{"formula": "rhombohedral yttrium oxide fluoride", "case": "Rh_Y center", "xc": "DD-RSH-CAM", "nearest-neighbour Rh–O distance, charge state -3 [Å]": 2.12, "Rh dopant offset from the lattice site at q = -3 [Å]": 1.14, "nearest-neighbour Rh–O distance, charge state -4 [Å]": 2.06, "Rh dopant offset from the lattice site at q = -4 [Å]": 1.22}
{"formula": "HfSiO4", "sg": "I41/amd", "case": "Rh on Si's site", "xc": "HSE06 hybrid DFT", "nearest-neighbour Rh–O distance, charge state -1 [Å]": 1.87, "Rh dopant offset from the lattice site at q = -1 [Å]": 0.29, "nearest-neighbour Rh–O distance, charge state -2 [Å]": 1.91, "Rh dopant offset from the lattice site at q = -2 [Å]": 0.58, "nearest-neighbour Rh–O distance, charge state -3 [Å]": 1.97, "Rh dopant offset from the lattice site at q = -3 [Å]": 0.75}
{"formula": "HfO2 (hafnium dioxide)", "sg": "P4_2/nmc, No. 137", "case": "Rh_Hf center", "xc": "r2SCAN meta-GGA", "remark": "this charge state isn't settled", "nearest-neighbour Rh–O distance, charge state +7 [Å]": 1.86, "Rh dopant offset from the lattice site at q = +7 [Å]": 0.18, "nearest-neighbour Rh–O distance, charge state +6 [Å]": 1.84, "Rh dopant offset from the lattice site at q = +6 [Å]": 0.46, "nearest-neighbour Rh–O distance, charge state +2 [Å]": 1.89, "Rh dopant offset from the lattice site at q = +2 [Å]": 0.30}